Simulation summary

Calculations on an O vacancy plus F close to the interface between SiO2 and a polar face of GaN (SiO2/GaN interface #1 (Ga-polar, (0001)), 1.2 Å on the amorphous SiO2 side) with HSE06 hybrid DFT (remark: one site in one model; a metastable level; includes a wider rearrangement of the stack; this method missed its lab check) yield an Et − Ev (0/-1), GaN of 2.90 eV. With HSE06 hybrid DFT, we obtain for the near-interface V_Ga-2H complex at Al2O3 on GaN(0001) (0.8 Å inside GaN from interface 1, Al2O3/GaN on the (0001) Ga face) (remark: one site in one model; a metastable level; a broken-symmetry spin state; this method missed its lab check) an Et − Ev (+1/0), GaN of 0.30 eV. With r2SCAN meta-GGA, we obtain for an N vacancy with added OH near the interface of Si3N4 on the polar faces of GaN (Si3N4/GaN interface #1 (Ga-polar, (0001)), 1.2 Å on the amorphous Si3N4 side) (remark: one site in one model; the passivant doesn't stay bonded at the defect; the same calculation in HSE06 missed its lab check) an Et − Ev (+2/0), GaN of 1.75 eV.